First-principles data

[PBEsol on rescaled r2SCAN geometries] ruthenium aluminide (RuAl) (Pm3̄m), freestanding 1.04 nm (100) film, 7 atomic planes, Al termination on each side, ordered H adsorption on the top surface at 5.6 atoms nm⁻²: electronic density of states D(EF) per atom of the conducting material = 0.653 states/(eV atom)
[RPBE on rescaled r2SCAN geometries] silver (Ag) (Fm3̄m), freestanding 0.71 nm (111) film, 3 monolayers: N(EF) = 0.306 states/(eV atom)
[r2SCAN on PBEsol geometries] zirconium nitride (ZrN) (Fm3̄m), randomly distributed substitutional Cl on N sites, 12% of N sites, equivalent to 5.8 per 100 total lattice sites: N(EF) = 0.34 states/(eV atom)
[r²SCAN] ruthenium (Ru) (P6₃/mmc), freestanding 1.88 nm (101̄0) film, 16 atomic layers, Ru termination top and bottom, bulk-truncated d12 = 0.78 Å (remark: magnetic here, unlike the bulk, perhaps spuriously; functionals differ widely on its moments): N(EF) = 0.883 states/(eV atom)
[PBEsol] titanium (Ti) (P6₃/mmc), randomly distributed H interstitials, N_defects/N_sites = 3.1/100: N(EF) = 1.0 states/(eV atom)
[r2SCAN on PBEsol geometries] titanium disilicide (TiSi₂) (Cmcm), random vacancies on the Si sublattice, 5% of Si sites, equivalent to 3.0 per 100 total lattice sites: N(EF) = 0.30 states/(eV atom)
[RPBE on rescaled r2SCAN geometries] nickel monosilicide (NiSi) (Pnma), unsupported nanowire of diameter 0.47 nm with its axis along [001], made, 8-atom Ni₄Si₄ repeat unit: N(EF) = 0.556 states/(eV atom)
[PBEsol on rescaled r2SCAN geometries] IrAl (Pm3̄m), unsupported nanowire of diameter 0.49 nm with its axis along [110], made, 6-atom Al₃Ir₃ repeat unit (remark: functionals differ widely on its moments; its moments gain little, and may vanish with more k-points): N(EF) (with broadening, EF within the gap) = 0.604 states/(eV atom)
[r2SCAN on PBEsol geometries] a-Al₂Y, quenched from the melt (remark: a learned potential made the glass): DOS at the Fermi level = 0.52 states/(eV atom), energy above the Fd-3m crystal = 0.258 eV/atom
[PBEsol + non-self-consistent spin-orbit coupling on rescaled r2SCAN geometries] rhodium aluminide (RhAl) (Pm3̄m), unsupported nanowire of diameter 1.2 nm with its axis along [110], made, 36-atom Al₁₈Rh₁₈ repeat unit (remark: a slightly lower magnetic state may exist): N(EF) = 0.693 states/(eV atom)
[LDA on PBEsol geometries] yttrium monosilicide (YSi) (Cmcm), random vacancies on the Y sublattice, 12% of Y sites, equivalent to 6.2 per 100 total lattice sites: N(EF) = 0.56 states/(eV atom)
[PBEsol + non-self-consistent spin-orbit coupling on rescaled r2SCAN geometries] molybdenum phosphide (MoP) (P6̄m2), freestanding 1.75 nm (0001) film, 11 atomic planes, Mo termination on each side, ordered H adsorption on the top surface at 5.5 atoms nm⁻²: electronic density of states D(EF) per atom of the conducting material = 0.558 states/(eV atom)